First-principles data

1. InGaZnO₄ (P2/m, No. 10), gallium-site iridium, Ga and Zn ordered in rows, charge +3, spin 1/2, about Cs symmetry, nucleus: Zn with 4 O at 1.92 to 2.22 Å, 3.46 Å from the atom with the most spin, mean of 2 alike: DD-PBE0 on HSE06 geometries quadrupole coupling eQVzz/h of ⁶⁷Zn 36.8 MHz, net spin on the atom (in its Voronoi cell) -0.001 electrons
2. beta-Si3N4 (P63/m), Ge on Si's site, net spin 0 μB at charge 0 and 1 μB at charge -1: DFT-HSE06 (remark: one charge is never the lowest (negative U); such values missed their lab check) relaxation energy (charge 0, from the geometry of charge -1) 1.67 eV, Huang Rhys factor (charge 0, from the geometry of charge -1) 35, effective phonon energy (charge 0, along the 0/-1 configuration coordinate) 43 meV, effective phonon energy (charge -1, along the 0/-1 configuration coordinate) 40 meV, emission width at 0 K (hole capture at charge -1) 0.70 eV
3. the reaction Al(C2H5)Cl* → AlCl* + C2H5* on Al-terminated Al3Ti(110): r²SCAN+rVV10//rev-vdW-DF2 (remark: the same calculation in rev-vdW-DF2 missed its lab check; the top lies below the separated reactants or products) activation barrier from the adsorbed reactant 0.40 eV
4. gas-phase ion-pair formation e⁻ + ZrCpCl → ZrCp⁺ + Cl⁻ + e⁻: PBE0-D3(BJ)//ωB97X-D3(BJ) (remark: not checked against measurements) thermochemical threshold energy at 0 K 7.43 eV
5. clean (100) surface of copper, N atom (in C2H6N; bonded to 2 C, and to 2 Cu of the surface) of the adsorbed product of the step SiMe3(NMe2) → SiMe3* + NMe2*, coverage 0.99 × 10¹⁴ cm⁻²: PBEsol ΔSCF on r²SCAN+rVV10 geometries (remark: its lab check passed, but had no case like this; the product may have lower forms) core-level N 1s binding energy (from the Fermi level, calibrated to one measured line) 397.95 eV
6. reaction Ni(cyclo[CCHCHCHCH])(Cp)* → Ni(Cp)* + cyclo[CCHCHCHCH]* on Ni-terminated δ-Ni2Si(100) (axes b < a < c): rev-vdW-DF2 Ni-C distance in the transition state (breaking bond) 2.55 Å, magnitude of the transition state's imaginary frequency (rigid slab) 57 cm-1, net Bader charge on the adsorbate in the transition state -0.94 e, zero-point correction to the forward barrier -0.05 eV
7. gaseous AgMe⁻, doublet, anion of: methylsilver: ωB97X-D3(BJ) zero-point energy 0.908 eV, lowest harmonic wavenumber 404 cm-1, highest harmonic wavenumber 3086 cm-1
8. the gas-phase protolysis AlCl3 + H2O2 → Al(OOH)Cl2 + HCl: PW6B95-D3(BJ)//ωB97X-D3(BJ) reaction enthalpy at 298 K 2.6 kJ/mol
9. bare tungsten(110), reaction SiH3(nBu) → SiH2(nBu)* + H* (SiH3(nBu) = butylsilane), supercell area 1.13 nm², p_gas = 10 Pa: transition-state theory on optB88-vdW//r²SCAN+rVV10 (remark: r2SCAN+rVV10 missed its lab check on sticking probabilities; an upper limit; no saddle was found) log10 of the reaction probability per collision (250 °C) 0.0
10. Mg_Hf–V_O complex at the 180° (010) domain wall in orthorhombic Pca2_1 Hf₀.₅Zr₀.₅O₂, with the tetragonal pattern reversed and the polar layers in register, which is locally Pbca, cations ordered in planes that alternate along c, charge 0, defect at (0, 0, 0) and (0.25, -0.25, 0.25) of the non-polar parent's cell, 3-fold O site, one defect per 53 Å² of wall: r²SCAN+rVV10 shortest bond of Mg (at its best place at the wall) 1.98 Å, Bader charge of Mg (at its best place at the wall) 1.77 e, shortest bond of Mg (in its preferred domain) 1.98 Å, Bader charge of Mg (in its preferred domain) 1.77 e
11. gaseous Mo(C2H4)(CO)3, name: tricarbonyl(ethylene)molybdenum: ωB97M-V//ωB97X-D3(BJ) (remark: not checked against measurements) vertical ionization energy 7.62 eV, vertical electron affinity 1.19 eV, adiabatic electron affinity 1.45 eV, anion vertical detachment energy 1.84 eV
12. monoclinic (P21/c) Hf0.5Zr0.5O2 with Ce on 6.25% of the cation sites, clamped to the polar phase's (111) plane at 0% biaxial strain, in its own lowest orientation, one quasi-random Hf15Zr15Ce2O64 cell: HSE06 on r²SCAN+rVV10 geometries (remark: not checked against measurements; the monoclinic phase is strongly distorted) highest filled level relative to the polar Pca21 film's (aligned at the anions) -0.20 eV, lowest empty level relative to the polar Pca21 film's (aligned at the anions) -0.05 eV
13. gas-phase reaction [ZnF2]2 → 2 ZnF2: a collision-limit estimate on ωB97M-V//PBE0-D3(BJ) (remark: not checked against measurements) log10 of an upper bound on the high-pressure rate constant in s⁻¹ (200 °C) 2.6, log10 of an upper bound on the high-pressure rate constant in s⁻¹ (300 °C) 5.0, log10 of an upper bound on the high-pressure rate constant in s⁻¹ (400 °C) 6.7
14. homonuclear pair of neutral magnesium atoms in isolation, head-on impact, CM-frame energies, lowest electronic state obtained: scalar-relativistic Hartree-Fock (remark: not checked against measurements) distance of closest approach (at 1 eV) 2.544 Å, distance of closest approach (at 3 eV) 2.084 Å, distance of closest approach (at 10 eV) 1.511 Å, distance of closest approach (at 30 eV) 1.087 Å, distance of closest approach (at 100 eV) 0.798 Å, distance of closest approach (at 300 eV) 0.575 Å
15. monoclinic HfO₂, iridium in an interstitial position, overall spin moment 1 μB when the defect charge is +2, 0 μB when it is +1: DFT-HSE06 (remark: the host also self-traps holes; such values missed their lab check) emission width at 0 K (hole capture at charge +1) 0.47 eV
16. gas-phase electron-impact dissociative ionization ReH₃ + e⁻ → H⁺ + ReH₂ + 2e⁻: PBE0-D3(BJ)//ωB97X-D3(BJ) (remark: not checked against measurements; a ground state's spin is unsure) thermochemical threshold energy at 0 K 16.24 eV